Calculated properties

According to DFT-LDA, the (010) surface plane of FeB-type TiSi (Pnma) (7.2 Å film) has a specific surface energy of 2.30 J/m².
According to DFT-LDA, the (010) surface plane of monoclinic NiCoGeSi (P2_1/m) (6.5 Å film) (remark: doubtful: it includes the strain energy of another functional's geometry) has a specific surface energy of 2.21 J/m².
According to DFT (PBE), the (11-20) surface plane of rhombohedral ZnHgSeTe (R3m) (8.8 Å film) has a specific surface energy of 0.06 J/m².
At the PET-OMat-S (machine-learned potential) level, the (11-20) surface plane of rhombohedral ordered Ta0.5Nb0.5C (R-3m) (7.9 Å film) shows a specific surface energy of 2.84 J/m².
At the r2SCAN meta-GGA level, the (100) surface of CoPtGeSi (Pmn21) (8.7 Å film) shows a specific surface energy of 1.90 J/m².
According to DFT (PBEsol), the (110) surface of B2 IrAl (Pm-3m) (10.6 Å film) has a specific surface energy of 2.08 J/m².
According to r2SCAN meta-GGA, the (010) surface plane of orthorhombic MoGeSi (Fdd2) (11.0 Å film) has a specific surface energy of 1.49 J/m².
According to DFT (PBEsol), the (10-10) surface plane of B4 MgSe (7.3 Å film) has a specific surface energy of 0.45 J/m².
At the DFT (PBEsol) level, the (010) surface plane of orthorhombic ordered Cd0.5Zn0.5O (Pmc2_1) (18.0 Å film) shows a specific surface energy of 0.86 J/m².
At the DFT (PBEsol) level, the (101) surface plane of argutite (GeO2) (7.3 Å film) shows a specific surface energy of 1.61 J/m².
According to DFT (PBEsol), the (111) surface plane of cubic Fe3Ge (Pm-3m) (4.1 Å film) has a specific surface energy of 1.87 J/m².
At the DFT (PBEsol) level, the (110) surface plane of tetragonal MoWN (I4_1md) (4.5 Å film) shows a specific surface energy of 3.08 J/m².
According to r2SCAN+SOC, the (100) surface plane of tetragonal AuNa2 (I4/mcm) (14.8 Å film) (remark: doubtful: it includes the strain energy of another functional's geometry) has a specific surface energy of 0.41 J/m².
At the DFT (PBEsol) level, the (110) surface plane of tetragonal NbN (I4_1md) (7.1 Å film) shows a specific surface energy of 3.09 J/m².
According to DFT (PBE), the (11-20) surface of InGa2Al2As5 (R3m) (6.2 Å film) has a specific surface energy of 0.60 J/m².
According to DFT (PBE), the (10-10) surface of wurtzite InN (P63mc) (6.1 Å film) (remark: doubtful: it includes the strain energy of another functional's geometry) has a specific surface energy of 1.21 J/m².